{"compound": "C8H20Cu4N2O18P4", "space_group": "P-1", "method": "r2SCAN+rVV10", "net moment [μB per atom]": 0.00}
{"compound": "rhombohedral CeB2C", "space_group": "R-3m, No. 166", "method": "r2SCAN meta-GGA", "net moment [μB per atom]": 0.00}